DFT results

(113) tetragonal AlCo$_{4}$Fe$_{2}$Si surface (P4/mmm, #123); r2SCAN meta-GGA; specific surface energy: 2.8 J/m^2